DFT results

## PtCu6 (R-3, #148)
EAM (force field) results
lowest optical phonon at the zone centre (negative if imaginary): 112.5 cm⁻¹